Computed values

| compound | symmetry | system | functional | remark | result |
|---|---|---|---|---|---|
| CsNaCdS2 | I-4m2 | - | HSE06 | - | calculated smallest direct gap 2.748 eV |
| HfO4Sn | P2/c | - | PBEsol | without LO-TO splitting | highest zone-center phonon frequency 759 cm⁻¹ |
| AlAs3Ga4P2 | R3m | +3% (0001) biaxial strain, out-of-plane dimension fixed | HSE06 | - | calculated band gap 1.39 eV |
| AsBiIrLiO6 | R3 | - | HSE06 | - | bulk modulus 103 GPa |